DFT results

r2SCAN meta-GGA gives paired Zr and Si vacancies in zirconium disilicide (ZrSi2) in Cmcm (remark: not checked against measurements; a lower path may exist) a migration volume (along c) of 0.4 Å³, a Vineyard attempt frequency (along c) of 81 THz and a magnitude of the saddle's imaginary frequency (along c) of 3.3 THz.
r2SCAN meta-GGA gives Ti_Al-V_Al pair in titanium trialuminide (Al3Ti) in I4/mmm (Strukturbericht D0_22) (remark: not checked against measurements; its lowest form is Ti vacancy plus 2 × Ti on Al's site; uses lower magnetic states in which it wasn't relaxed) a migration volume (along c) of 5.8 Å³, a Vineyard attempt frequency (along c) of 14 THz and a magnitude of the saddle's imaginary frequency (along c) of 4.8 THz.
r2SCAN meta-GGA predicts that a vacancy on the Al sublattice in Al5Mo in R-3c (remark: not checked against measurements) has a migration volume (along c) of 2.4 Å³, a Vineyard attempt frequency (along c) of 4.7 THz and a magnitude of the saddle's imaginary frequency (along c) of 3.8 THz.
r2SCAN meta-GGA predicts that interstitial Al in Al3Hf in I4/mmm (Strukturbericht D0_22) (remark: not checked against measurements) has a migration volume (along c) of 5.4 Å³, a Vineyard attempt frequency (along c) of 2.2 THz and a magnitude of the saddle's imaginary frequency (along c) of 2.9 THz.
r2SCAN meta-GGA predicts that interstitial Hf in AlHf in Cmcm (remark: not checked against measurements; its lowest form is Hf on Al's site plus Al interstitial) has a migration volume (along a) of 3.2 Å³, a Vineyard attempt frequency (along a) of 44 THz and a magnitude of the saddle's imaginary frequency (along a) of 2.2 THz.
r2SCAN meta-GGA predicts that interstitial Rh in rhodium monosilicide (RhSi) in Pnma (remark: not checked against measurements; a lower path may exist) has a migration volume (along a) of 3.2 Å³, a Vineyard attempt frequency (along a) of 59 THz and a magnitude of the saddle's imaginary frequency (along a) of 2.6 THz.